Calculated properties

crystal  symmetry  functional  conduction-band effective mass [m_e]
Sn₃GeO₈  C222  HSE  0.26